Relaxed structures from a DFT study of Sn(NMe2)4 adsorbed on fluorinated rutile SnO2(110), with 4.7 terminal F and 4.7 bridging F per nm²

They can include metastable forms and reference structures, such as a clean host or a free molecule. Learned potentials proposed many of the starting structures, and made any amorphous part.

A slab (C8F24H24N4O84Sn49), relaxed in r2SCAN+rVV10 with the first 78 atoms held:
193
Lattice="11.7086 0 0 4.0184 10.9974 0 0 0 38" pbc="T T F"
F 2.622 1.834 5.001
F 5.241 3.667 5.001
F 7.865 5.499 5.001
F 10.487 7.33 5.001
F 13.108 9.16 5.001
F 4.019 10.996 5
F 7.162 0.92 5.77
F 9.783 2.751 5.77
F 12.404 4.586 5.769
F 3.317 6.419 5.77
F 5.939 8.251 5.77
F 8.559 10.085 5.769
Sn 11.705 0.003 6.897
Sn 2.618 1.837 6.897
Sn 5.239 3.67 6.898
Sn 7.86 5.502 6.898
Sn 10.481 7.336 6.897
Sn 13.102 9.168 6.897
O 9.626 0.186 7.003
O 4.697 1.655 7.011
O 12.247 2.019 7.004
O 7.318 3.487 7.01
O 3.159 3.853 7.006
O 9.939 5.321 7.011
O 5.781 5.686 7.006
O 12.559 7.154 7.012
O 8.402 7.519 7.005
O 3.473 8.987 7.01
O 11.023 9.352 7.005
O 6.094 10.82 7.011
Sn 5.851 0.004 7.1
Sn 8.472 1.837 7.101
Sn 11.093 3.67 7.098
Sn 13.714 5.503 7.1
Sn 4.627 7.336 7.1
Sn 7.248 9.169 7.099
O 7.161 0.921 8.353
O 9.782 2.755 8.352
O 12.402 4.587 8.352
O 3.316 6.42 8.352
O 5.937 8.254 8.352
O 8.558 10.087 8.352
O 11.704 0.006 8.982
O 2.617 1.838 8.983
O 5.239 3.671 8.984
O 7.86 5.503 8.984
O 10.481 7.336 8.983
O 13.102 9.17 8.983
Sn 1.308 0.92 10.277
Sn 3.929 2.753 10.277
Sn 6.55 4.586 10.278
Sn 9.171 6.419 10.278
Sn 11.792 8.252 10.277
Sn 14.413 10.085 10.277
O 9.217 0.771 10.363
Sn 7.162 0.921 10.416
O 5.106 1.071 10.364
O 11.839 2.604 10.364
Sn 9.783 2.753 10.415
O 7.727 2.903 10.363
O 2.751 4.437 10.364
Sn 12.404 4.586 10.414
O 10.348 4.736 10.364
O 5.373 6.27 10.362
Sn 3.317 6.42 10.415
O 12.969 6.569 10.362
O 7.994 8.103 10.363
Sn 5.938 8.252 10.415
O 3.882 8.402 10.363
O 10.614 9.936 10.362
Sn 8.559 10.085 10.415
O 6.503 10.235 10.362
O 11.706 0.004 11.594
O 2.618 1.837 11.595
O 5.239 3.671 11.595
O 7.86 5.504 11.595
O 10.482 7.336 11.595
O 13.102 9.169 11.594
O 7.166 0.926 12.465
O 9.784 2.754 12.469
O 12.402 4.586 12.468
O 3.315 6.419 12.468
O 5.93 8.25 12.465
O 8.558 10.087 12.46
Sn 11.703 0.003 13.623
Sn 2.618 1.839 13.627
Sn 5.237 3.671 13.628
Sn 7.861 5.505 13.626
Sn 10.48 7.336 13.628
Sn 13.1 9.169 13.627
O 9.648 0.153 13.716
O 4.674 1.687 13.709
O 12.27 1.984 13.726
O 7.295 3.524 13.726
O 3.182 3.82 13.714
O 9.915 5.356 13.72
O 5.805 5.653 13.721
O 12.534 7.188 13.723
O 8.425 7.489 13.71
O 3.447 9.018 13.721
O 11.043 9.319 13.713
O 6.07 10.853 13.718
Sn 5.853 0.008 13.762
Sn 8.475 1.84 13.779
Sn 11.093 3.671 13.783
Sn 13.712 5.502 13.779
Sn 4.623 7.333 13.781
Sn 7.244 9.169 13.757
O 7.161 0.91 15.092
O 9.778 2.754 15.101
O 12.402 4.589 15.1
O 3.313 6.42 15.099
O 5.948 8.257 15.093
O 8.556 10.083 15.076
O 2.63 1.832 15.715
O 5.234 3.664 15.711
O 7.863 5.529 15.715
O 10.468 7.347 15.721
O 13.086 9.175 15.719
O 15.718 10.987 15.709
Sn 1.296 0.925 16.924
Sn 6.552 4.593 16.931
Sn 3.927 2.757 16.969
Sn 9.172 6.422 16.968
Sn 11.79 8.246 16.958
Sn 14.405 10.081 16.954
O 9.23 0.734 17.115
O 5.084 1.104 17.088
O 11.854 2.57 17.096
O 7.697 2.932 17.114
O 2.772 4.4 17.11
O 10.322 4.768 17.116
O 5.4 6.248 17.089
O 12.948 6.599 17.116
O 3.858 8.435 17.116
O 10.61 9.896 17.144
Sn 8.549 10.108 17.123
O 6.484 10.269 17.127
Sn 7.162 0.922 17.159
Sn 9.779 2.755 17.177
Sn 12.401 4.585 17.176
Sn 3.318 6.415 17.174
O 8.034 8.102 17.183
Sn 5.935 8.251 17.157
F 11.704 0.006 18.305
F 2.597 1.802 18.306
F 5.246 3.709 18.287
F 7.849 5.511 18.311
F 10.494 7.315 18.323
F 13.094 9.169 18.318
F 7.099 0.863 19.095
F 9.762 2.723 19.096
F 12.429 4.545 19.095
F 3.357 6.39 19.095
F 5.938 8.251 19.091
F 8.52 10.342 19.128
H 11.088 9.455 19.89
H 3.424 3.976 20.233
H 1.502 0.589 20.436
H 9.686 8.501 20.413
H 4.944 9.903 20.395
N 4.502 2.22 20.592
H 2.407 2.597 20.617
H 5.758 3.888 20.603
H 6.612 2.346 20.699
C 10.544 9.074 20.762
C 3.35 3.082 20.862
C 5.731 2.888 21.043
C 5.481 10.652 20.995
Sn 4.511 0.272 21.186
H 6.395 8.129 21.231
H 11.208 8.393 21.306
N 6.788 10.158 21.289
H 7.876 0.32 21.406
N 10.126 10.135 21.666
H 3.316 3.43 21.905
C 6.818 8.872 21.922
H 4.888 10.815 21.911
H 5.772 3.014 22.136
H 7.838 8.583 22.176
C 11.269 10.874 22.192
H 6.204 8.859 22.838
H 11.892 10.187 22.778
H 6.919 0.676 22.861
H 2.336 1.769 22.857
N 3.954 0.506 23.289
C 2.736 1.166 23.667
H 1.963 0.441 23.975
H 9.338 10.09 23.978
C 8.438 10.605 24.304
H 2.905 1.823 24.534
H 7.67 9.851 24.554
H 4.622 0.154 25.238

A slab (C8F24H24N4O84Sn49), relaxed in r2SCAN+rVV10 with the first 78 atoms held:
193
Lattice="11.7086 0 0 4.0184 10.9974 0 0 0 38" pbc="T T F"
F 2.622 1.834 5.001
F 5.241 3.667 5.001
F 7.865 5.499 5.001
F 10.487 7.33 5.001
F 13.108 9.16 5.001
F 4.019 10.996 5
F 7.162 0.92 5.77
F 9.783 2.751 5.77
F 12.404 4.586 5.769
F 3.317 6.419 5.77
F 5.939 8.251 5.77
F 8.559 10.085 5.769
Sn 11.705 0.003 6.897
Sn 2.618 1.837 6.897
Sn 5.239 3.67 6.898
Sn 7.86 5.502 6.898
Sn 10.481 7.336 6.897
Sn 13.102 9.168 6.897
O 9.626 0.186 7.003
O 4.697 1.655 7.011
O 12.247 2.019 7.004
O 7.318 3.487 7.01
O 3.159 3.853 7.006
O 9.939 5.321 7.011
O 5.781 5.686 7.006
O 12.559 7.154 7.012
O 8.402 7.519 7.005
O 3.473 8.987 7.01
O 11.023 9.352 7.005
O 6.094 10.82 7.011
Sn 5.851 0.004 7.1
Sn 8.472 1.837 7.101
Sn 11.093 3.67 7.098
Sn 13.714 5.503 7.1
Sn 4.627 7.336 7.1
Sn 7.248 9.169 7.099
O 7.161 0.921 8.353
O 9.782 2.755 8.352
O 12.402 4.587 8.352
O 3.316 6.42 8.352
O 5.937 8.254 8.352
O 8.558 10.087 8.352
O 11.704 0.006 8.982
O 2.617 1.838 8.983
O 5.239 3.671 8.984
O 7.86 5.503 8.984
O 10.481 7.336 8.983
O 13.102 9.17 8.983
Sn 1.308 0.92 10.277
Sn 3.929 2.753 10.277
Sn 6.55 4.586 10.278
Sn 9.171 6.419 10.278
Sn 11.792 8.252 10.277
Sn 14.413 10.085 10.277
O 9.217 0.771 10.363
Sn 7.162 0.921 10.416
O 5.106 1.071 10.364
O 11.839 2.604 10.364
Sn 9.783 2.753 10.415
O 7.727 2.903 10.363
O 2.751 4.437 10.364
Sn 12.404 4.586 10.414
O 10.348 4.736 10.364
O 5.373 6.27 10.362
Sn 3.317 6.42 10.415
O 12.969 6.569 10.362
O 7.994 8.103 10.363
Sn 5.938 8.252 10.415
O 3.882 8.402 10.363
O 10.614 9.936 10.362
Sn 8.559 10.085 10.415
O 6.503 10.235 10.362
O 11.706 0.004 11.594
O 2.618 1.837 11.595
O 5.239 3.671 11.595
O 7.86 5.504 11.595
O 10.482 7.336 11.595
O 13.102 9.169 11.594
O 7.163 0.921 12.46
O 9.789 2.757 12.464
O 12.405 4.59 12.468
O 3.315 6.42 12.468
O 5.937 8.252 12.468
O 8.554 10.081 12.465
Sn 11.705 0.005 13.627
Sn 2.62 1.84 13.625
Sn 5.238 3.671 13.628
Sn 7.859 5.503 13.628
Sn 10.479 7.336 13.624
Sn 13.104 9.171 13.626
O 9.648 0.157 13.707
O 4.676 1.688 13.71
O 12.273 1.988 13.725
O 7.294 3.52 13.713
O 3.184 3.821 13.719
O 9.914 5.355 13.717
O 5.804 5.652 13.723
O 12.535 7.189 13.727
O 8.423 7.486 13.721
O 3.449 9.021 13.714
O 11.046 9.319 13.717
O 6.072 10.855 13.721
Sn 5.849 0.003 13.757
Sn 8.476 1.841 13.761
Sn 11.096 3.674 13.778
Sn 13.714 5.505 13.782
Sn 4.625 7.336 13.78
Sn 7.244 9.169 13.781
O 7.158 0.922 15.075
O 9.773 2.76 15.092
O 12.402 4.585 15.101
O 3.317 6.42 15.1
O 5.937 8.252 15.1
O 8.566 10.096 15.094
O 11.698 0.006 15.71
O 2.642 1.835 15.715
O 5.244 3.658 15.721
O 7.86 5.49 15.719
O 10.465 7.34 15.71
O 13.101 9.186 15.714
Sn 1.313 0.925 16.93
Sn 11.791 8.245 16.925
Sn 3.931 2.759 16.968
Sn 6.542 4.591 16.957
Sn 9.164 6.418 16.955
Sn 14.416 10.087 16.967
O 9.242 0.744 17.086
Sn 7.179 0.909 17.123
O 11.855 2.57 17.113
O 7.688 2.917 17.143
O 2.772 4.406 17.116
O 10.317 4.764 17.114
O 5.393 6.244 17.116
O 12.942 6.599 17.096
O 8.016 8.073 17.117
O 3.853 8.438 17.109
O 10.641 9.911 17.129
O 6.491 10.273 17.089
O 5.119 1.113 17.182
Sn 9.784 2.758 17.158
Sn 12.403 4.587 17.177
Sn 3.313 6.421 17.176
Sn 5.933 8.259 17.174
Sn 8.556 10.088 17.158
F 0.034 0.001 18.285
F 2.621 1.829 18.311
F 5.223 3.694 18.323
F 7.857 5.5 18.318
F 10.482 7.338 18.306
F 13.063 9.167 18.306
F 7.392 0.809 19.127
F 9.707 2.719 19.094
F 12.367 4.582 19.096
F 3.285 6.462 19.095
F 5.923 8.305 19.096
F 8.559 10.092 19.092
H 7.443 3.528 19.884
H 3.693 9.212 20.23
H 6.068 2.541 20.415
H 9.786 8.597 20.395
H 11.565 8.57 20.423
H 0.39 0.439 20.6
H 13.757 8.729 20.616
N 14.121 10.827 20.593
H 10.943 1.769 20.702
C 6.902 3.151 20.759
C 14.537 9.449 20.861
C 11.151 0.755 21.043
C 10.676 8.848 20.989
Sn 8.274 0.507 21.184
H 8.614 10.562 21.237
H 6.492 4.01 21.302
N 10.656 10.245 21.287
H 9.473 3.653 21.395
N 7.758 2.396 21.661
H 10.637 8.233 21.904
H 14.854 9.297 21.903
C 9.459 10.708 21.925
H 11.285 0.747 22.137
H 5.516 0.767 22.181
C 8.845 3.218 22.183
H 8.415 4.039 22.77
H 9.243 10.133 22.841
H 9.485 2.633 22.851
H 12.961 8.954 22.855
N 12.329 10.906 23.287
C 12.535 9.538 23.667
H 7.452 1.678 23.974
H 11.591 9.059 23.98
C 7.633 0.657 24.304
H 13.214 9.473 24.53
H 6.665 0.192 24.565
H 8.224 0.667 25.233

A slab (C8F24H24N4O84Sn49), relaxed in r2SCAN+rVV10 with the first 78 atoms held:
193
Lattice="11.7086 0 0 4.0184 10.9974 0 0 0 38" pbc="T T F"
F 2.622 1.834 5.001
F 5.241 3.667 5.001
F 7.865 5.499 5.001
F 10.487 7.33 5.001
F 13.108 9.16 5.001
F 4.019 10.996 5
F 7.162 0.92 5.77
F 9.783 2.751 5.77
F 12.404 4.586 5.769
F 3.317 6.419 5.77
F 5.939 8.251 5.77
F 8.559 10.085 5.769
Sn 11.705 0.003 6.897
Sn 2.618 1.837 6.897
Sn 5.239 3.67 6.898
Sn 7.86 5.502 6.898
Sn 10.481 7.336 6.897
Sn 13.102 9.168 6.897
O 9.626 0.186 7.003
O 4.697 1.655 7.011
O 12.247 2.019 7.004
O 7.318 3.487 7.01
O 3.159 3.853 7.006
O 9.939 5.321 7.011
O 5.781 5.686 7.006
O 12.559 7.154 7.012
O 8.402 7.519 7.005
O 3.473 8.987 7.01
O 11.023 9.352 7.005
O 6.094 10.82 7.011
Sn 5.851 0.004 7.1
Sn 8.472 1.837 7.101
Sn 11.093 3.67 7.098
Sn 13.714 5.503 7.1
Sn 4.627 7.336 7.1
Sn 7.248 9.169 7.099
O 7.161 0.921 8.353
O 9.782 2.755 8.352
O 12.402 4.587 8.352
O 3.316 6.42 8.352
O 5.937 8.254 8.352
O 8.558 10.087 8.352
O 11.704 0.006 8.982
O 2.617 1.838 8.983
O 5.239 3.671 8.984
O 7.86 5.503 8.984
O 10.481 7.336 8.983
O 13.102 9.17 8.983
Sn 1.308 0.92 10.277
Sn 3.929 2.753 10.277
Sn 6.55 4.586 10.278
Sn 9.171 6.419 10.278
Sn 11.792 8.252 10.277
Sn 14.413 10.085 10.277
O 9.217 0.771 10.363
Sn 7.162 0.921 10.416
O 5.106 1.071 10.364
O 11.839 2.604 10.364
Sn 9.783 2.753 10.415
O 7.727 2.903 10.363
O 2.751 4.437 10.364
Sn 12.404 4.586 10.414
O 10.348 4.736 10.364
O 5.373 6.27 10.362
Sn 3.317 6.42 10.415
O 12.969 6.569 10.362
O 7.994 8.103 10.363
Sn 5.938 8.252 10.415
O 3.882 8.402 10.363
O 10.614 9.936 10.362
Sn 8.559 10.085 10.415
O 6.503 10.235 10.362
O 11.706 0.004 11.594
O 2.618 1.837 11.595
O 5.239 3.671 11.595
O 7.86 5.504 11.595
O 10.482 7.336 11.595
O 13.102 9.169 11.594
O 7.162 0.922 12.466
O 9.783 2.754 12.466
O 12.404 4.588 12.465
O 3.317 6.42 12.466
O 5.936 8.252 12.465
O 8.559 10.085 12.466
Sn 11.705 0.005 13.625
Sn 2.618 1.837 13.624
Sn 5.239 3.671 13.624
Sn 7.861 5.503 13.625
Sn 10.481 7.336 13.627
Sn 13.102 9.169 13.625
O 9.649 0.154 13.712
O 4.674 1.688 13.713
O 12.27 1.987 13.714
O 7.295 3.521 13.713
O 3.183 3.818 13.714
O 9.916 5.354 13.712
O 5.806 5.652 13.714
O 12.537 7.188 13.717
O 8.425 7.486 13.714
O 3.449 9.021 13.717
O 11.046 9.319 13.711
O 6.071 10.853 13.712
Sn 5.852 0.005 13.773
Sn 8.472 1.837 13.774
Sn 11.093 3.671 13.776
Sn 13.714 5.502 13.778
Sn 4.627 7.336 13.779
Sn 7.247 9.169 13.775
O 7.166 0.916 15.096
O 9.777 2.751 15.094
O 12.402 4.583 15.093
O 3.316 6.419 15.091
O 5.94 8.255 15.092
O 8.562 10.091 15.091
O 11.701 0.013 15.709
O 2.621 1.829 15.709
O 5.244 3.664 15.703
O 7.867 5.497 15.709
O 10.475 7.344 15.711
O 13.093 9.181 15.711
Sn 1.307 0.923 16.95
Sn 3.924 2.758 16.936
Sn 6.547 4.592 16.937
Sn 11.794 8.246 16.945
Sn 14.418 10.082 16.94
Sn 9.169 6.421 16.951
O 9.241 0.74 17.135
O 5.097 1.113 17.127
O 11.853 2.567 17.111
O 7.688 2.925 17.129
O 2.768 4.403 17.084
O 10.323 4.77 17.087
O 5.398 6.242 17.084
O 12.948 6.601 17.095
O 8.022 8.077 17.107
O 3.858 8.433 17.092
O 10.638 9.903 17.124
O 6.482 10.271 17.094
Sn 7.168 0.911 17.169
Sn 9.779 2.763 17.162
Sn 12.402 4.587 17.169
Sn 3.318 6.416 17.166
Sn 5.937 8.254 17.168
Sn 8.553 10.09 17.157
F 2.621 1.84 18.303
F 5.214 3.702 18.284
F 7.857 5.502 18.303
F 10.486 7.323 18.304
F 13.108 9.166 18.304
F 4.027 10.987 18.302
F 7.195 0.852 19.133
F 9.732 2.811 19.088
F 12.39 4.576 19.085
F 3.331 6.399 19.08
F 5.949 8.262 19.084
F 8.565 10.142 19.085
H 4.89 1.703 19.849
H 7.206 3.306 19.801
H 10.627 9.288 19.851
H 13.432 10.822 20.072
H 10.71 1.011 20.256
H 4.219 3.111 20.7
H 6.139 4.444 20.657
H 12.179 9.155 20.719
C 10.023 0.358 20.8
C 4.796 2.189 20.827
C 6.807 3.586 20.782
C 11.097 9.079 20.818
H 10.853 8.045 21.087
H 8.543 9.896 21.331
N 6.077 2.51 21.434
H 7.657 3.891 21.398
H 14.643 10.622 21.358
H 4.233 1.516 21.478
H 10.323 2.912 21.619
N 9.198 1.151 21.671
N 10.612 9.956 21.865
Sn 7.21 0.89 21.969
C 9.21 9.734 22.188
C 9.9 2.209 22.351
H 9.088 8.692 22.505
H 10.732 1.812 22.95
H 9.237 2.756 23.024
H 8.908 10.383 23.014
H 6.565 3.164 23.877
N 7.026 1.132 24.003
H 11.566 10.147 24.4
C 6.901 2.432 24.612
C 7.545 0.124 24.892
H 7.846 2.772 25.065
H 8.574 0.344 25.222
H 6.155 2.408 25.42
H 6.928 0.059 25.798

A slab (C8F24H24N4O84Sn49), relaxed in r2SCAN+rVV10 with the first 78 atoms held:
193
Lattice="11.7086 0 0 4.0184 10.9974 0 0 0 38" pbc="T T F"
F 2.622 1.834 5.001
F 5.241 3.667 5.001
F 7.865 5.499 5.001
F 10.487 7.33 5.001
F 13.108 9.16 5.001
F 4.019 10.996 5
F 7.162 0.92 5.77
F 9.783 2.751 5.77
F 12.404 4.586 5.769
F 3.317 6.419 5.77
F 5.939 8.251 5.77
F 8.559 10.085 5.769
Sn 11.705 0.003 6.897
Sn 2.618 1.837 6.897
Sn 5.239 3.67 6.898
Sn 7.86 5.502 6.898
Sn 10.481 7.336 6.897
Sn 13.102 9.168 6.897
O 9.626 0.186 7.003
O 4.697 1.655 7.011
O 12.247 2.019 7.004
O 7.318 3.487 7.01
O 3.159 3.853 7.006
O 9.939 5.321 7.011
O 5.781 5.686 7.006
O 12.559 7.154 7.012
O 8.402 7.519 7.005
O 3.473 8.987 7.01
O 11.023 9.352 7.005
O 6.094 10.82 7.011
Sn 5.851 0.004 7.1
Sn 8.472 1.837 7.101
Sn 11.093 3.67 7.098
Sn 13.714 5.503 7.1
Sn 4.627 7.336 7.1
Sn 7.248 9.169 7.099
O 7.161 0.921 8.353
O 9.782 2.755 8.352
O 12.402 4.587 8.352
O 3.316 6.42 8.352
O 5.937 8.254 8.352
O 8.558 10.087 8.352
O 11.704 0.006 8.982
O 2.617 1.838 8.983
O 5.239 3.671 8.984
O 7.86 5.503 8.984
O 10.481 7.336 8.983
O 13.102 9.17 8.983
Sn 1.308 0.92 10.277
Sn 3.929 2.753 10.277
Sn 6.55 4.586 10.278
Sn 9.171 6.419 10.278
Sn 11.792 8.252 10.277
Sn 14.413 10.085 10.277
O 9.217 0.771 10.363
Sn 7.162 0.921 10.416
O 5.106 1.071 10.364
O 11.839 2.604 10.364
Sn 9.783 2.753 10.415
O 7.727 2.903 10.363
O 2.751 4.437 10.364
Sn 12.404 4.586 10.414
O 10.348 4.736 10.364
O 5.373 6.27 10.362
Sn 3.317 6.42 10.415
O 12.969 6.569 10.362
O 7.994 8.103 10.363
Sn 5.938 8.252 10.415
O 3.882 8.402 10.363
O 10.614 9.936 10.362
Sn 8.559 10.085 10.415
O 6.503 10.235 10.362
O 11.706 0.004 11.594
O 2.618 1.837 11.595
O 5.239 3.671 11.595
O 7.86 5.504 11.595
O 10.482 7.336 11.595
O 13.102 9.169 11.594
O 7.162 0.918 12.461
O 9.789 2.754 12.464
O 12.407 4.588 12.467
O 3.317 6.419 12.468
O 5.938 8.251 12.468
O 8.556 10.079 12.466
Sn 0 0.003 13.625
Sn 2.622 1.836 13.629
Sn 5.24 3.668 13.628
Sn 7.861 5.5 13.627
Sn 10.483 7.333 13.624
Sn 13.105 9.167 13.623
O 9.652 0.152 13.711
O 4.678 1.685 13.713
O 12.274 1.986 13.721
O 7.296 3.516 13.712
O 3.186 3.816 13.718
O 9.917 5.351 13.714
O 5.807 5.648 13.719
O 12.538 7.185 13.72
O 8.427 7.482 13.721
O 3.452 9.019 13.72
O 11.048 9.316 13.712
O 6.074 10.852 13.717
Sn 5.85 -0.001 13.764
Sn 8.476 1.835 13.76
Sn 11.099 3.671 13.776
Sn 2.009 5.501 13.781
Sn 4.629 7.333 13.78
Sn 7.248 9.166 13.781
O 7.168 0.913 15.078
O 9.776 2.753 15.088
O 12.408 4.578 15.099
O 3.32 6.415 15.098
O 5.943 8.246 15.098
O 8.564 10.092 15.096
O 11.706 0.012 15.712
O 2.635 1.831 15.721
O 5.245 3.658 15.719
O 7.866 5.483 15.714
O 10.478 7.337 15.708
O 13.097 9.178 15.709
Sn 9.172 6.419 16.945
Sn 11.798 8.239 16.937
Sn 14.422 10.079 16.94
Sn 1.313 0.922 16.951
Sn 3.935 2.753 16.966
Sn 6.549 4.582 16.954
O 9.246 0.738 17.106
Sn 7.179 0.899 17.13
O 5.122 1.111 17.149
O 11.853 2.564 17.124
Sn 9.781 2.759 17.149
O 7.687 2.906 17.142
O 2.775 4.399 17.112
O 10.324 4.764 17.094
O 5.401 6.235 17.107
O 12.95 6.595 17.099
O 8.024 8.074 17.115
O 3.861 8.431 17.098
O 10.64 9.898 17.117
O 6.48 10.266 17.089
Sn 12.407 4.583 17.176
Sn 3.322 6.414 17.175
Sn 5.94 8.25 17.174
Sn 8.553 10.089 17.165
F 0 0.001 18.311
F 2.626 1.829 18.317
F 5.237 3.681 18.324
F 7.872 5.503 18.302
F 10.49 7.326 18.303
F 13.101 9.164 18.3
F 7.321 0.694 19.128
F 9.679 2.788 19.081
F 12.373 4.567 19.094
F 3.313 6.432 19.092
F 5.931 8.274 19.091
F 8.531 10.168 19.085
H 11.2 9.35 19.885
H 6.806 4.727 20.345
H 14.986 9.901 20.306
H 8.417 4.015 20.531
H 11.614 1.282 20.599
H 9.69 8.797 20.589
H 4.861 3.483 20.832
C 10.688 9.176 20.828
H 13.346 9.403 20.757
N 9.725 0.47 20.895
N 6.809 2.76 21.021
C 7.42 4.065 20.969
C 14.153 10.089 21
H 10.436 2.422 21.236
Sn 7.773 1.008 21.298
C 10.766 1.387 21.289
H 4.971 1.784 21.305
C 5.425 2.768 21.443
H 11.224 8.393 21.39
N 10.586 10.403 21.581
H 7.487 4.557 21.954
H 14.539 9.847 22.004
H 11.147 1.168 22.301
H 5.299 3.072 22.497
H 8.778 9.926 22.502
C 9.782 10.276 22.772
H 5.683 0.232 23.295
N 8.2 1.213 23.377
H 7.853 3.261 23.537
H 10.204 9.547 23.483
H 12.701 10.183 23.49
H 9.517 2.776 23.938
C 8.903 0.127 23.996
H 9.999 0.272 24.007
C 8.454 2.481 24
H 8.594 0.024 25.047
H 8.205 2.439 25.07

A slab (C8F24H24N4O84Sn49), relaxed in r2SCAN+rVV10 with the first 78 atoms held:
193
Lattice="11.7086 0 0 4.0184 10.9974 0 0 0 38" pbc="T T F"
F 2.622 1.834 5.001
F 5.241 3.667 5.001
F 7.865 5.499 5.001
F 10.487 7.33 5.001
F 13.108 9.16 5.001
F 4.019 10.996 5
F 7.162 0.92 5.77
F 9.783 2.751 5.77
F 12.404 4.586 5.769
F 3.317 6.419 5.77
F 5.939 8.251 5.77
F 8.559 10.085 5.769
Sn 11.705 0.003 6.897
Sn 2.618 1.837 6.897
Sn 5.239 3.67 6.898
Sn 7.86 5.502 6.898
Sn 10.481 7.336 6.897
Sn 13.102 9.168 6.897
O 9.626 0.186 7.003
O 4.697 1.655 7.011
O 12.247 2.019 7.004
O 7.318 3.487 7.01
O 3.159 3.853 7.006
O 9.939 5.321 7.011
O 5.781 5.686 7.006
O 12.559 7.154 7.012
O 8.402 7.519 7.005
O 3.473 8.987 7.01
O 11.023 9.352 7.005
O 6.094 10.82 7.011
Sn 5.851 0.004 7.1
Sn 8.472 1.837 7.101
Sn 11.093 3.67 7.098
Sn 13.714 5.503 7.1
Sn 4.627 7.336 7.1
Sn 7.248 9.169 7.099
O 7.161 0.921 8.353
O 9.782 2.755 8.352
O 12.402 4.587 8.352
O 3.316 6.42 8.352
O 5.937 8.254 8.352
O 8.558 10.087 8.352
O 11.704 0.006 8.982
O 2.617 1.838 8.983
O 5.239 3.671 8.984
O 7.86 5.503 8.984
O 10.481 7.336 8.983
O 13.102 9.17 8.983
Sn 1.308 0.92 10.277
Sn 3.929 2.753 10.277
Sn 6.55 4.586 10.278
Sn 9.171 6.419 10.278
Sn 11.792 8.252 10.277
Sn 14.413 10.085 10.277
O 9.217 0.771 10.363
Sn 7.162 0.921 10.416
O 5.106 1.071 10.364
O 11.839 2.604 10.364
Sn 9.783 2.753 10.415
O 7.727 2.903 10.363
O 2.751 4.437 10.364
Sn 12.404 4.586 10.414
O 10.348 4.736 10.364
O 5.373 6.27 10.362
Sn 3.317 6.42 10.415
O 12.969 6.569 10.362
O 7.994 8.103 10.363
Sn 5.938 8.252 10.415
O 3.882 8.402 10.363
O 10.614 9.936 10.362
Sn 8.559 10.085 10.415
O 6.503 10.235 10.362
O 11.706 0.004 11.594
O 2.618 1.837 11.595
O 5.239 3.671 11.595
O 7.86 5.504 11.595
O 10.482 7.336 11.595
O 13.102 9.169 11.594
O 7.17 0.927 12.451
O 9.798 2.765 12.467
O 12.406 4.59 12.475
O 3.317 6.421 12.477
O 5.924 8.244 12.471
O 8.545 10.076 12.453
Sn 11.706 0.006 13.633
Sn 2.617 1.838 13.63
Sn 5.239 3.672 13.63
Sn 7.859 5.503 13.631
Sn 10.482 7.335 13.627
Sn 13.104 9.17 13.629
Sn 5.848 0.003 13.716
O 9.65 0.157 13.724
O 4.676 1.686 13.721
Sn 8.486 1.847 13.745
O 12.271 1.987 13.739
O 7.297 3.519 13.725
O 3.186 3.817 13.746
O 9.914 5.354 13.741
O 5.805 5.652 13.739
O 12.537 7.191 13.745
O 8.423 7.485 13.73
O 3.45 9.022 13.745
O 11.045 9.322 13.716
O 6.07 10.851 13.731
Sn 11.101 3.677 13.793
Sn 13.717 5.505 13.791
Sn 4.623 7.334 13.799
Sn 7.232 9.158 13.762
O 7.161 0.917 15.048
O 9.771 2.742 15.113
O 12.407 4.585 15.121
O 3.32 6.419 15.125
O 5.947 8.257 15.127
O 8.562 10.094 15.057
O 11.701 0.016 15.743
O 2.629 1.817 15.737
O 5.256 3.653 15.738
O 7.854 5.494 15.738
O 10.465 7.356 15.724
O 13.088 9.201 15.736
Sn 1.305 0.929 16.983
Sn 3.919 2.768 16.964
Sn 6.543 4.59 16.984
Sn 9.171 6.416 16.961
Sn 11.798 8.24 16.959
Sn 14.419 10.082 16.977
Sn 7.162 0.909 17.059
O 2.769 4.41 17.147
O 10.318 4.761 17.121
O 12.951 6.605 17.124
O 10.626 9.907 17.146
Sn 8.556 10.089 17.078
O 9.211 0.736 17.213
O 5.099 1.099 17.169
O 11.855 2.575 17.161
Sn 9.784 2.761 17.179
O 7.679 2.901 17.215
Sn 12.401 4.595 17.199
O 5.399 6.244 17.165
Sn 3.317 6.423 17.204
O 8.039 8.096 17.181
Sn 5.94 8.253 17.21
O 3.869 8.44 17.156
O 6.508 10.28 17.183
F 10.493 7.311 18.324
F 11.701 0.011 18.359
F 2.639 1.836 18.356
F 5.233 3.654 18.361
F 7.87 5.498 18.352
F 13.081 9.186 18.355
F 9.736 2.781 19.129
F 12.358 4.628 19.125
F 3.3 6.447 19.128
F 6.031 8.306 19.144
F 8.694 10.233 19.148
F 7.024 0.673 19.182
H 7.646 2.991 20.08
H 9.116 1.328 20.366
H 2.638 0.584 20.571
H 5.991 2.509 20.559
H 9.639 6.976 20.706
H 11.867 7.251 20.677
H 8.499 8.31 20.665
H 12.665 8.799 20.744
Sn 10.002 10.771 20.712
N 10.548 8.847 20.801
H 13.025 10.617 20.808
C 6.92 2.971 20.899
H 7.1 9.905 20.905
C 9.427 7.965 21.125
C 11.822 8.242 21.143
C 8.987 0.635 21.193
H 6.676 3.997 21.176
C 7.079 10.907 21.324
H 3.861 2.427 21.704
N 4.375 0.351 21.805
H 9.369 3.156 21.814
H 9.801 0.755 21.909
N 7.682 0.882 21.87
N 7.414 2.309 22.105
H 9.268 7.85 22.208
H 11.965 8.098 22.227
H 6.408 10.899 22.191
C 4.271 1.68 22.397
C 8.603 3.021 22.587
H 5.235 2.031 22.762
H 8.26 4.003 22.909
H 11.838 10.134 23.025
C 7.648 0.201 23.183
H 3.584 1.613 23.248
H 9.034 2.52 23.452
H 6.674 0.362 23.642
H 8.433 0.586 23.835
